First-principles data

With hybrid DFT (HSE06), we obtain for orthorhombic NaNb₃O₆ (Immm) a calculated band gap of 0.29 eV.
With DFT (r2SCAN), we obtain for Aurivillius-phase calcium bismuth tantalate (Cmc2₁) a bulk modulus K of 83 GPa.
With DFT (PBEsol), we obtain for tetragonal Y₂Te (I4/mmm) (wavelength: 633, thickness: 10) a smallest eigenvalue of the plasma frequency tensor of 2.09 eV, a middle principal plasma frequency normalised by the highest of 1, an optical reflectivity at a wavelength of 633 nm of 54 %, a quasi-static Q_LSPR (−ε_1/ε_2) at 633 nm of 0.23, a lightness L* of 76 and a CIE a* of -2.
With DFT (r2SCAN), we obtain for Pt5Se4 (I4/m) a formation energy of -0.15 eV/atom. When Pt5Se4 (monoclinic, P21/c) is measured, the formation enthalpy is -242.7 kJ/mol (298 K).
Calculations on holmium orthoferrite perovskite with r2SCAN+U with the gap of HSE06, with independent particles yield a k_film(193 nm) of 0.79 and a film refractive index at 193 nm of 1.89.
Calculations on rhombohedral ZrTaC₂ (R3̄m) with isotropic Eliashberg theory in r2SCAN yield a superconducting transition temperature from isotropic Eliashberg theory of 4.2 K.
With r2SCAN+rVV10, we obtain for orthorhombic ScGaTe₃(010) (Cmc2₁) a surface formation energy of 0.13 J/m^2.
Calculations on the (11-22) surface of SrGeTeO6 (P312) with DFT (PBEsol) yield a surface formation energy of 0.97 J/m^2.
With r2SCAN with independent particles and HSE06's gap, at long wavelengths, we obtain for scheelite-type SrMoO4 (I41/a) an IPA birefringence Δn(0) in the static limit of 0.043 and a long-wavelength refractive index (IPA) of 1.95. As measured, it has a refractive index of 1.94 (scheelite, single crystal).
Calculations on orthorhombic In₂Pb₃Bi₂ (Pnnm) with r2SCAN+rVV10 yield a formation energy of 0.09 eV/atom.
With r2SCAN+rVV10, we obtain for orthorhombic RbDy₂Cl₇ (Pnma) (remark: 4f moments left out) a net magnetization of 0.00 μ_B/atom.
Calculations on DySe (Fm-3m) with DFT (r2SCAN) yield a bulk modulus K of 89 GPa.